DFT results

Formula; Space group; System; experiment; Theory; Remark; Result
NdCoH6; R-3m; -; -; r²SCAN+rVV10, averaged at 300 K; -; mean hole mass 6.98 mₑ
alpha-O7V2Zn2; -; Mn atom occupying a Zn lattice site (Mn_Zn); -; r²SCAN, against HSE06's band edges; -; "defect's donor level, below the conduction-band bottom 1.69 eV; defect's deepest level, from the nearer band edge 1.69 eV"
NaYIrO4; Amm2; -; -; DFT (r2SCAN); the crystal is unstable; energy to give off O2 2.48 eV per molecule
Bi2Te3; R-3m; -; -; r²SCAN+D3; -; exfoliation energy 19.8 meV/Å²
CaSn4Te5; R-3m; -; -; hybrid DFT (HSE06); -; calculated band gap 0.62 eV
HfCuGe; I4/mmm; -; -; DFT (r2SCAN); -; volume 15.8 Å³/atom
La3O3Sb; C2/m; -; -; DFT (r2SCAN); -; "shear modulus 36 GPa; Young's modulus 94 GPa"
Ag2F4Ni; Pbam; -; -; hybrid DFT (HSE06); -; "calculated least direct gap 2.86 eV; calculated band gap with spin-orbit coupling 2.66 eV"
Cd4OS3; Pmn21; (100) slab; -; DFT (r2SCAN); -; surface energy 0.49 J/m2
Zr2NbC3; Pnma; -; -; DFT (r2SCAN); -; "density 6.95 g/cm³; energy above competing phases 14 meV/atom; cohesive energy 7.66 eV/atom; states at Fermi level 0.25 per eV per atom"
CIn4N3Zr8; P-3m1; -; -; DFT (r2SCAN); -; "density 7.28 g/cm³; energy above competing phases 1 meV/atom; cohesive energy 5.94 eV/atom; states at Fermi level 0.40 per eV per atom"
Nb2O3; C2/c; interstitial Ni (Ni_i); -; DFT (r2SCAN); -; change of the cell's net moment with one Ni atom added 0.00 μB
Ge2Ho2Mg; P4/mbm; (210) slab; -; DFT (r2SCAN); -; surface energy 1.43 J/m2
Ge-II; -; (100) slab; Ge (Fd-3m): work function = 4.56 eV; DFT (r2SCAN); -; work function 4.31 eV
WCd8Ge7P16; I-4; -; -; r²SCANh; -; net moment 0.06 μB/atom
PdYZn; Pnma; -; -; r²SCAN+rVV10; -; volume 19.1 Å³/atom
MnPtSb; F-43m; neutral missing Mn atom (V_Mn), in the manganese-rich limit; -; DFT (r2SCAN); -; defect formation energy 1.65 eV
Lu3Pd4; R-3; -; -; r²SCAN+rVV10; -; "shear modulus 30 GPa; Young's modulus 83 GPa"
wolframite-type MnMoO4; -; -; MnMoO4 (α, C2/m): density = 4.02 g/cm³; r²SCAN+rVV10; -; "density 5.39 g/cm³; energy above competing phases -74 meV/atom; cohesive energy 5.68 eV/atom"
Hf27N54RuZr26; P-1; -; -; DFT (r2SCAN); -; "density 10.48 g/cm³; energy above competing phases 70 meV/atom; cohesive energy 7.29 eV/atom; states at Fermi level 0.30 per eV per atom"
Cu6Sm3Sn5; Immm; -; -; DFT (r2SCAN); -; bulk modulus 92 GPa
Co8FeHf3; R3m; -; -; DFT (r2SCAN); -; "largest atomic moment 3.13 μB; magnetisation 0.95 T; size of the spin polarisation at Fermi level 32 %; lead of parallel spins over the best other order 30 meV per magnetic atom"
Ga4Sb2SnTe; I-42m; interstitial Mg (Mg_i); -; r²SCAN+rVV10; -; change of the cell's net moment with one Mg atom added 0.00 μB
BaCdS2; Pnma; -; -; hybrid DFT (HSE06); -; calculated least direct gap 2.78 eV
AlGaInSb3; Imm2; -; -; r²SCAN+rVV10; -; "shear modulus 29 GPa; Young's modulus 73 GPa"
U2Mo; I4/mmm; -; -; r²SCAN+rVV10; -; net moment 0.00 μB/atom
Al17N3O21; P1; Mn atom occupying an Al lattice site (Mn_Al); -; r²SCAN, against HSE06's band edges; -; "defect's donor level, below the conduction-band bottom 3.73 eV; defect's acceptor level, above the valence-band top 3.92 eV; defect's deepest level, from the nearer band edge 2.14 eV; peak of the defect's emission 2.38 eV; defect's classical barrier to capture 1.05 eV"
Ca10Pb3Bi3; P-62m; (30-34) surface; -; r²SCAN+rVV10; -; work function 3.47 eV
AlGe2LaO7; P21/c; -; -; hybrid DFT (HSE06); -; calculated least direct gap 5.66 eV
Ge2LiTe3; Pnma; -; -; r²SCAN+rVV10; -; net moment 0.00 μB/atom
Sc2CS; R-3m; -; -; DFT (r2SCAN); -; energy of formation -1.55 eV/atom
Si11Y8; Imm2; -; -; DFT-PBEsol; -; "shear modulus 68 GPa; Young's modulus 166 GPa"